Calculated properties

* SiIn in F-43m: DFT-r2SCAN (remark: doubtful: it includes the strain energy of another functional's geometry) E_form 0.46 eV per atom
* Ge2Sb2SeTe4 in Cm: r2SCAN+rVV10 E_form -0.06 eV per atom